Simulation summary

Br2Cu3F6Ti (#12) was studied in r2SCAN+U, where its magnetic moment equals 0.08 μB/atom.